Calculated properties

Task: estimate the r²SCAN result for a Na-on-Pb substitution (Na_Pb) in lead zirconate (Pbam) (4h Wyckoff site, 8 O neighbours, mean distance 2.73 Å).
Answer: nearest-neighbour Na–O distance, charge state -1 2.53 Å and off-center distance of the Na dopant, charge state -1 0.08 Å

Task: estimate the optB86b-vdW on r2SCAN geometries result for a Ta-on-Ru substitution (Ta_Ru) in Ru₂Al₃ (I4/mmm) (remark: not checked against measurements).
Answer: solution energy of Ta relative to bulk Ta and bulk Ru 1.77 eV

Task: estimate the r2SCAN molecular dynamics result for the recoil ejection of F from the surface of F-modified Ge(100) (15.6 F atoms/nm² added to the clean p(2×2) buckled-dimer surface) (single recoil event of 6.694 eV, outermost F knocked outward at 0° to the surface normal, 1 F-Ge bond to the substrate, 1.28 nm² supercell at 0 K).
Answer: potential energy change at 6.74 fs 1.20 eV, potential energy change at 14.52 fs 2.72 eV, potential energy change at 23.94 fs 3.69 eV, potential energy change at 35.11 fs 4.18 eV, potential energy change at 47.77 fs 4.50 eV and potential energy change at 63.93 fs 4.73 eV

Q: What does r2SCAN+rVV10 give for the reaction NH3(g) + H* → NH2* + H2(g) (exchange with a surface group; the molecule's H atom bonds to the surface group's H atom, and the rest of the molecule stays on the surface) at a surface In atom on otherwise clean InN(11-20) (1.40 nm² cell) (remark: the saddle covers only a later part of the step)?
A: The d(H–H) at the TS (bond formed) is 0.78 Å, the d(N–H) at the TS (bond cleaved) is 2.12 Å, the d(In–H) at the TS (bond cleaved) is 3.87 Å and the lower bound on the imaginary frequency of the transition state is 96 1/cm.

Q: What does HSE06 give for interstitial hydrogen near the interface between amorphous Y₂O₃ and the underlying amorphous SiO₂ (5.6 Å from interface 2 on the a-Y₂O₃ side, q = +1: 1 O + 1 Y neighbours, q = -2: 4 Y neighbours) (remark: one site in one model; shallow levels aren't counted; its depth differs with its charge)?
A: The lowest-formation-energy charge state with the Fermi level at the valence band edge of amorphous Y₂O₃ is 1 e and the stable charge state at the CBM of amorphous Y₂O₃ is -1 e.

Task: estimate the LAK on r2SCAN geometries result for an In atom (bonded to 6 O; 2.76 Å from the defect) at interstitial H (charge -1; as a hydroxyl; nearest metals Ga at 2.4 Å, In at 2.8 Å, Zn at 2.9 Å, Zn at 3.0 Å and Ga at 3.6 Å) in In-Ga-Zn oxide (amorphous, 3:2:1 metal atomic ratio) (remark: such values missed their lab check, which had only other elements; a learned potential made the glass; it may ionize in a larger cell; metals trap two of the electrons, and in HSE06 such forms are almost never as stable as charge +1; includes a lasting rearrangement of the glass).
Answer: ¹¹⁵In nuclear quadrupole coupling constant (C_Q) -231 MHz

Q: What does LAK on r2SCAN geometries give for an O atom (bonded to 2 In, 1 Ga and 1 Zn; 3.10 Å from the defect) at interstitial H (charge -1; as a hydroxyl; nearest metals Ga at 2.3 Å, Ga at 2.5 Å, Ga at 2.5 Å, Ga at 2.9 Å and In at 3.3 Å) in amorphous In-Ga-Zn oxide (In:Ga:Zn = 1:4:1) (remark: such values missed their lab check; a learned potential made the glass; metals trap two of the electrons, and in HSE06 such forms are almost never as stable as charge +1; includes a lasting rearrangement of the glass)?
A: The ¹⁷O quadrupolar coupling constant C_Q is -2.94 MHz.

Task: estimate the RPBE//rev-vdW-DF2 result for SiH₂OC(CH₃)(CHC(CH₃)(O))* → SiH₂* + acac* on Pt(111) (acac: acetylacetonate).
Answer: E_TS − E_IS, with the adsorbed reactant as initial state 0.44 eV

Task: estimate the r2SCAN+rVV10 on rescaled rev-vdW-DF2 geometries result for a single Zr-for-Co substitution 0.1 Å under the mixed Co–Si termination of CoSi(100) (remark: the same calculation in rev-vdW-DF2 missed its lab check on pure metals; the slab may have a lower magnetic state; the clean slab may be magnetic).
Answer: E_sub (Zr from Zr(s), Co to FM Co(s)) -0.01 eV

Q: What does PBEsol give for Pca2₁ ZrO₂ with Al on 6.25% and Ta on 6.25% of the cation sites ((001) film, -2% biaxial strain, one Zr₂₈Al₂Ta₂O₆₄ SQS, lowest-barrier unconstrained switching path found, 32 f.u.) (remark: not checked against measurements)?
A: The energy barrier for polarization reversal is 25.8 meV per formula unit.

Q: What does RPBE on rescaled r2SCAN geometries give for a freestanding 1.89 nm (110) film of hafnium disilicide (Cmcm) (atomic layers: 32, termination: Si on both faces, as-cut spacing to next Si layer: 0.38 Å) (remark: this method missed its lab check on elements' work functions)?
A: The work function is 4.77 eV.

Task: estimate the rev-vdW-DF2//r2SCAN+rVV10 result for EtOH adsorbed on hydroxylated tetragonal SrTiO3(001), SrO-ended, with 3.3 OH that bridge two Sr and 3.3 lattice OH per nm² (molecularly adsorbed at 0.83 per nm²) (remark: not checked against measurements; the real surface's reconstruction is left out; the surface is metastable, as it has a lower form; at best metastable, as a reacted form is lower in r2SCAN+rVV10).
Answer: adsorption energy, defined as E(adsorbate/surface) − E(surface) − E(free adsorbate) -0.99 eV

Task: estimate the r2SCAN on r2SCAN+rVV10 geometries result for an O atom (bonded to C, and to Hf of the surface) of intact adsorbed Mo(CO)6 on HfO₂(001) (monoclinic, clean surface) (at a coverage of 0.95/nm²) (remark: the surface is metastable, as it has a lower form; a bond of the surface opens).
Answer: initial-state Bader charge of O (no core hole) -1.26 e, net Bader charge of the core-ionized oxygen atom, core-hole charge included -0.77 e and extra electrons in the adsorbate's Bader volumes with the core hole relative to the ground state (overestimate of charge transfer) 0.16

Q: What does harmonic transition-state theory on r2SCAN+rVV10//rev-vdW-DF2 give for breakdown of Hf(HCl)(NH)Cl₂ already adsorbed on Hf/N-terminated HfN(100) into Hf(NH)Cl₂* and HCl* (remark: the same calculation in rev-vdW-DF2 missed its lab check on barriers; freeing the products takes more than this barrier; a reactant or product has no intact minimum; further bonds break past the saddle)?
A: The decadic logarithm of the forward rate coefficient in s⁻¹ at 200 °C is 10.9, the decadic logarithm of the forward rate coefficient in s⁻¹ at 300 °C is 11.2 and the decadic logarithm of the forward rate coefficient in s⁻¹ at 400 °C is 11.4.

Q: What does harmonic transition-state theory on RPBE//rev-vdW-DF2 give for the reaction Ni(CH2CHCH2)(Cp)* → Ni(CH2CHCH2)* + (Cp)* on Ni-terminated δ-Ni2Si(100) (axes b < a < c) (remark: an adsorbate's ring lies on the surface, and has nearly left its metal; the saddle has no imaginary mode on a rigid slab)?
A: The decadic logarithm of the forward rate coefficient in s⁻¹ at 200 °C is 11.7, the decadic logarithm of the forward rate coefficient in s⁻¹ at 300 °C is 12.1 and the decadic logarithm of the forward rate coefficient in s⁻¹ at 400 °C is 12.3.

Q: What does r2SCAN+rVV10 give for (0001)-oriented wurtzite Al₀.₆₇Sc₀.₃₃N between short-circuited rhodium-terminated RhAl(001) electrodes (8 cation planes thick, ordered alloy with zigzag chains of the rarer cation, CsCl-type RhAl strained to fit the film, abrupt single-domain model, polarized from bottom to top, with one N moved from the film's outermost layer into the electrode at the top interface, one per 83 Å², neutral cell, planes counted from the interface that the polarization points away from) (remark: not checked against measurements; the electrode is strained by up to 5.3%)?
A: The Fermi-level-referenced band shift from the defect at cation plane 1 is 0.02 eV, the Fermi-level-referenced band shift from the defect at cation plane 2 is 0.02 eV, the Fermi-level-referenced band shift from the defect at cation plane 3 is 0.04 eV, the Fermi-level-referenced band shift from the defect at cation plane 4 is 0.06 eV, the Fermi-level-referenced band shift from the defect at cation plane 5 is 0.07 eV and the Fermi-level-referenced band shift from the defect at cation plane 6 is 0.10 eV.